{"formula": "Ca3SbBrCl2", "sg": "P4/mmm", "xc": "G0W0+BSE", "refractive index at 589 nm with excitons": 2.117}
{"formula": "LaAg5F8", "sg": "I-4m2", "xc": "HSE06", "remark": "without LO-TO splitting", "top optical phonon [cm⁻¹]": 402}
{"formula": "SiN2", "sg": "Pa-3", "case": "+1% uniaxial strain along [110]", "xc": "r²SCAN", "volume [Å³ per atom]": 7.4}
{"formula": "Ru2Ag", "sg": "P-6m2", "xc": "PBEsol", "density of states within about 0.2 eV of the Fermi level [states/eV per atom]": 0.813, "spin polarisation near the Fermi level [%]": -1.33, "largest spin moment on one atom [μB]": 0.618}
{"formula": "BaInN", "sg": "P4/nmm", "xc": "PBEsol", "elastic constant C33 [GPa]": 141.2, "elastic constant C44 [GPa]": 24.78, "Poisson's ratio (Hill average)": 0.290, "longitudinal speed of sound in a polycrystal [km/s]": 3.720, "transverse speed of sound in a polycrystal [km/s]": 2.021, "elastic Debye temperature [K]": 235.8}
{"formula": "InAl3N4", "sg": "P3m1", "case": "biaxially strained by +2.4% in the (0001) plane", "xc": "TASK", "calculated smallest direct gap [eV]": 2.557}
{"formula": "Na2Pd3O4", "sg": "Immm", "case": "-2% uniaxial strain along [001]", "xc": "MACE-MPA-0 (machine-learned potential)", "energy relative to the unstrained cell [meV/atom]": 2.282, "uniaxial stress, positive in tension [GPa]": -2.944}
{"formula": "B2NP", "sg": "R3m", "xc": "r²SCAN", "lowest optical phonon at the zone centre (negative if imaginary) [cm⁻¹]": 202.4}
{"formula": "Na3Ca3AsSb2", "sg": "P-62m", "xc": "HSE06", "volume [Å³ per atom]": 27.5}
{"formula": "TiNbCAs", "sg": "P-6m2", "xc": "HSE06", "calculated band gap [eV]": 0.00}
{"formula": "GaB2NAs2", "sg": "P3m1", "xc": "r²SCAN", "lattice constant a [Å]": 3.326, "lattice constant c [Å]": 8.198, "density [g/cm³]": 5.395, "mean distance to the nearest neighbour [Å]": 1.885}
{"formula": "Hf3SeS4Te", "sg": "P1", "xc": "HSE06+D3", "density [g/cm³]": 6.418, "mean distance to the nearest neighbour [Å]": 2.578, "lattice constant a [Å]": 6.380, "lattice constant b [Å]": 6.381, "lattice constant c [Å]": 7.279, "mean distance from Se to its 3 nearest neighbours [Å]": 2.665}
{"formula": "TaVCr4Ga2", "sg": "I4/mmm", "xc": "r²SCAN", "remark": "doubtful", "lowest optical phonon at the zone centre (negative if imaginary) [cm⁻¹]": 110.0}
{"formula": "ZnAgAl2", "sg": "P4/mmm", "xc": "LDA", "remark": "doubtful", "mean Fermi velocity [10⁵ m/s]": 10.85}
{"formula": "Cr3N", "sg": "P6322", "xc": "r²SCAN", "volume [Å³ per atom]": 10.0}
{"formula": "Cs2SnBrCl3I2", "sg": "Fmm2", "case": "biaxially strained by +3% in the (100) plane", "xc": "PBEsol", "calculated smallest direct gap [eV]": 0.935}
{"formula": "MgTiRuIr", "sg": "F-43m", "case": "+1% biaxial strain in the (111) plane", "xc": "r2SCAN+rVV10", "calculated band gap [eV]": 0.00}
{"formula": "Mg2HfTiO6", "sg": "R3", "case": "[0001] axis strained uniaxially by -0.75%", "xc": "r2SCAN-L", "calculated smallest direct gap [eV]": 3.800}
{"formula": "wolframite-type InVO4", "sg": "P2/c", "case": "+1.5% biaxial strain in the (001) plane", "xc": "r²SCAN", "lowest optical phonon at the zone centre (negative if imaginary) [cm⁻¹]": 91.51, "mean electronic relative permittivity": 6.100, "long-wavelength refractive index (mean over directions)": 2.470}
{"formula": "Ba3InO", "sg": "Pm-3m", "xc": "PBEsol", "Drude plasma energy (mean over directions) [eV]": 3.334, "resistivity times mean free path, ρλ (mean over directions) [10⁻¹⁶ Ω m²]": 15.89, "Poisson's ratio (Hill average)": 0.284, "longitudinal speed of sound in a polycrystal [km/s]": 3.291, "transverse speed of sound in a polycrystal [km/s]": 1.808, "elastic Debye temperature [K]": 189.4}
{"formula": "Li2TlPO4", "sg": "I-42m", "case": "-1.5% uniaxial strain along [100]", "xc": "HSE06", "lattice constant c [Å]": 7.290, "density [g/cm³]": 5.150, "mean distance to the nearest neighbour [Å]": 1.827, "shortest distance from O to its first shell of neighbours [Å]": 1.549, "longest distance from O to its first shell of neighbours [Å]": 1.549, "mean transverse strain [%]": 0.710}
{"formula": "Pt3Ni2Au", "sg": "P4/mmm", "case": "at 10 GPa", "xc": "SevenNet-0 (machine-learned potential)", "remark": "without LO-TO splitting", "top optical phonon [cm⁻¹]": 234}
{"formula": "SrMgAu2Sn2", "sg": "P-3m1", "xc": "optPBE-vdW", "energy of formation [eV per atom]": -0.54}
{"formula": "calcium peroxide (CaO2)", "sg": "Pa-3", "xc": "r²SCAN", "energy of formation [eV per atom]": -2.09, "expt.": "CaO2 (CaC2 type, I4/mmm): formation enthalpy -157.5 kcal/mol (298 K)"}
{"formula": "K2CdZnP2", "sg": "P-6m2", "xc": "HSE06", "volume [Å³ per atom]": 26.6}
{"formula": "CaSrSTe", "sg": "R3m", "xc": "PET-MAD-S 1.6 (machine-learned potential)", "volume [Å³ per atom]": 29.8}
{"formula": "BiAuTe2", "sg": "R-3m", "xc": "PBEsol", "bulk modulus [GPa]": 34}
{"formula": "MoWO6", "sg": "Pma2", "xc": "HISS", "calculated band gap [eV]": 3.22}
{"formula": "stannite Ag2CdGeSe4", "xc": "PET-MAD-S 1.6 (machine-learned potential)", "volume [Å³ per atom]": 26.4}
{"formula": "Al2SiTe", "sg": "I-42d", "xc": "LDA", "remark": "without LO-TO splitting", "top optical phonon [cm⁻¹]": 471}
{"formula": "Ba3Zr2PbO9", "sg": "P-3m1", "xc": "PBEsol", "remark": "without LO-TO splitting", "top optical phonon [cm⁻¹]": 772}
{"formula": "LaAgCdSb2", "sg": "P3m1", "xc": "r²SCAN", "hole mass (harmonic mean over directions) [m_e]": 0.177}